DFT results

Compound & Case & Functional & Remark & Result \\
\hline
low-cristobalite SiO$_2$ (101) facet terminated by single silanols at 4.9/nm² & C atom (in C7H10HfN; bonded to 2 H, N and Hf) of the adsorbed product of the step O-Hf(C5H5)(NMe2)2* → O-Hf(C5H5)(NMeCH2)* + HNMe2 (earlier: HfCp(NMe2)3 binds at O-H and loses NMe2 as HNMe2), coverage 0.61 per nm² & r2SCAN ΔSCF on r2SCAN+rVV10 geometries & its lab check passed, but had no case like this; the product may have lower forms & C 1s XPS binding energy referred to the vacuum level of the surface before adsorption and calibrated to a single measured peak 288.79 eV \\
Ru(0001)-p(2×2)-O (θ = 1/4, hcp sites) & C atom (bonded to 3 H and C) of intact adsorbed MeCHO, coverage 0.99 per nm² & PBEsol ΔSCF on r2SCAN+rVV10 geometries & the hole is probably overscreened in this small cell & binding energy E$_b$ of the carbon 1s level with respect to the Fermi energy after calibration to one experimental line 285.50 eV \\
adsorbate-free Mo (110) facet & C atom (bonded to 3 F and C) of intact adsorbed CF3COOH, coverage 0.89 per nm² & RPBE ΔSCF on r2SCAN+rVV10 geometries & its lab check passed, but had no case like this & binding energy E$_b$ of the carbon 1s level with respect to the Fermi energy after calibration to one experimental line 291.38 eV \\
bare Si(100), with buckled dimers (p(2×2)) & C atom (bonded to H, 2 C and Hf; one of 5 alike) of intact adsorbed HfCp(NMe2)3, coverage 0.85 per nm² & r2SCAN ΔSCF on r2SCAN+rVV10 geometries & its lab check passed, but had no case like this; partly dissociated, with a bond stretched by over 18%; less sure, as electrons probably drifted into a level that the hole pulls down & C 1s XPS binding energy referred to the vacuum level of the surface before adsorption and calibrated to a single measured peak 290.36 eV \\
bare Ir(111) & C atom (in C14H17Ru; bonded to 3 C and Ru) of reacted Ru(EtCp)2 (split into C14H17Ru (on Ir) and H (on Ir)), coverage 0.98 per nm² & RPBE ΔSCF on r2SCAN+rVV10 geometries & its lab check passed, but had no case like this; other products may be lower & binding energy E$_b$ of the carbon 1s level with respect to the Fermi energy after calibration to one experimental line 284.73 eV \\
hydroxylated α-Al2O3(0001), with 15.3 bridging OH per nm² & C atom (in C12H30HfN3; bonded to 2 H, N and C; one of 6 alike) of the adsorbed product of the step O-H* + Hf(NEt2)4 → O-Hf(NEt2)3* + HNEt2, coverage 0.73 per nm² & HSE06 ΔSCF on r2SCAN+rVV10 geometries & its lab check passed, but had no case like this; the product may have lower forms & C 1s XPS binding energy referred to the vacuum level of the surface before adsorption and calibrated to a single measured peak 289.19 eV \\